Computed values

At the HSE06@PBE level, Ge2BiTaO6 (Amm2, No. 38) shows a computed band gap of 3.12 eV.

According to r2SCANh, AlPt2Ti2P (R3m, No. 160) has a computed band gap of 1.42 eV.

According to PBE0@PBE, ordered MgSi0.75Ge0.25N2 (P1, No. 1) has a computed band gap of 5.87 eV.

At the DFT-LDA level, ZnPbSSe (P3m1, No. 156) shows a computed band gap of 0.24 eV.

At the HSE06@PBE level, ordered Sn0.5Ge0.5O2 (P21/c, No. 14) (-0.8% biaxial strain in the (001) plane) shows a computed band gap of 2.71 eV.

At the HSE06@PBE level, Al5InN6 (P3m1, No. 156) (at 5 GPa) shows a computed band gap of 2.69 eV.

According to GW (G₀W₀@PBE), SnSiN2O (Cc, No. 9) has a computed band gap of 3.79 eV.

At the HSE level, AlCu2ScO4 (P-3m1, No. 164) (on the lattice of ScCu2GaO4) shows a computed band gap of 3.29 eV.

According to PBE+D4, Al5AuS8 (F-43m, No. 216) has a computed band gap of 1.16 eV.

Experiment gives unstrained MgO (Fm-3m) a band gap of 7.7 eV (direct, optical). According to r²SCAN, magnesium oxide (-0.8% uniaxial strain along [111]) has a computed band gap of 5.75 eV.

At the B3LYP level, Sc3Y2AlN6 (P3m1) shows a computed band gap of 2.96 eV.

At the HSE06@PBE level, TaGaPb2N4 (P4mm, No. 99) shows a computed band gap of 1.12 eV.

At the HSE level, Bi2Mg2Ca (P-3m1, No. 164) shows a computed band gap of 1.06 eV.

According to GGA-PBEsol, TaW6Mo (P2/m) (-2% biaxial strain in the (001) plane) has a computed band gap of 0.00 eV.

According to AM05, TaBi2SbO8 (Pmmm, No. 47) has a computed band gap of 0.90 eV.

At the HSEsol level, a freestanding sheet of chromium disulfide shows a computed band gap of 1.41 eV.